DFT results

- Ga7PAs5Sb (Cm), neutral Sb interstitial, 42-atom cell, from the pure elements: DFT-LDA (remark: doubtful: it includes the strain energy of another functional's geometry) E_form 3.24 eV
- ordered In0.5Al0.5P (Pmc2_1, #26): DFT (PBEsol) volume per atom 22.7 Å3/atom
- Al3Cu (111) surface (Pm-3m, #221), 6.8 Å film: DFT (PBEsol) theoretical VBM–CBM gap 0.00 eV
- HgN2Ti (P3m1, #156): HSE06 hybrid DFT theoretical VBM–CBM gap 2.02 eV
- CaGa2 (10-10) surface (P6_3/mmc, #194), 11.7 Å film: DFT (PBE) (remark: doubtful: the cells may differ in a second way, such as a distortion that only some of them made, so their differences needn't come from the stated change) nearest-neighbor distance averaged over all atoms 2.857 Å, film thickness measured between the outermost atomic centers 10.50 Å, shortest interatomic contact 2.675 Å
- Cd4S2SeTe (Cm, #8): Stillinger-Weber (force field) compression modulus 54 GPa
- Ba2Ge4Ni5 (100) surface (C2/m, #12), 16.2 Å film: WC (remark: doubtful: it includes the strain energy of another functional's geometry) surface energy σ 1.20 J/m2
- C2Zr3 (0001) surface (R-3c, #167), 5.4 Å film: DFT (PBE) density of electronic states g(E) within roughly 0.4 eV on either side of the Fermi level 0.966 states/eV per atom
- Na2SeO3 (sodium selenite) (P321, #150): HSE06@PBE theoretical VBM–CBM gap 5.41 eV
- AlGaIn2O6 (R3, #146): HSE06 hybrid DFT theoretical VBM–CBM gap 3.67 eV
- Ga4SSe2Te (P3m1, #156), neutral Ga-on-Te antisite (GaTe), 32-atom cell: RPBE (remark: doubtful: the moment doesn't fit the electron count, so bands are partly filled on this k-mesh) total spin magnetic moment of the cell 0.772 Bohr magnetons, highest spin magnetic moment among all atomic sites 0.046 Bohr magnetons
- MgS2 (11-20) surface (R-3m, #166), 21.9 Å film: r2SCAN meta-GGA conduction band minimum below the vacuum level 3.93 eV
- AlAsInSb (11-20) surface (P3m1, #156), 4.3 Å film: DFT-LDA VBM depth below vacuum 5.51 eV
- PtNiGeSi (P4mm): optB88-vdW (remark: doubtful: it includes the strain energy of another functional's geometry) enthalpy of formation -0.27 eV atom⁻¹
- ordered Si0.5Ge0.5 (P6_3mc, #186), neutral missing Ge atom (VGe) (site 2 of 2), 32-atom cell, Si-rich: MS2 (remark: doubtful: it includes the strain energy of another functional's geometry) E_form 2.93 eV
- CrKP2S7 (C2, #5), neutral S interstitial (S_i), 33-atom cell: HSE03 total spin magnetic moment of the cell 9 Bohr magnetons, highest spin magnetic moment among all atomic sites 2.801 Bohr magnetons